La8LuSc7SbAsSe12S8Br2 [P1, triclinic], (001) surface by r²SCAN => specific surface energy 0.63 J/m^2
Cs3Cu6Ti2ReTe4Se8 [P1] by r²SCAN => bulk elastic modulus 18 GPa
Si7B5C7 [Cm, monoclinic] by HSE06 => theoretical direct gap Eg^dir 3.18 eV
Zn2OH(OH) [Cmc21] by r²SCAN => calculated density 4.30 g/cm^3